DFT results

Q: What does ωB97X-D3(BJ) give for gaseous MoCl4(NCMe)2 (name: bis(acetonitrile)tetrachloromolybdenum)?
A: The Hirshfeld charge on the Mo atom is 0.58 e, the Hirshfeld charge on each Cl atom is -0.28 e, the Hirshfeld charge on each acetonitrile ligand is 0.27 e, the Hirshfeld spin population on the Mo atom is 1.54, the Hirshfeld spin population on each Cl atom is 0.08 and the Hirshfeld spin population on each acetonitrile ligand is 0.07.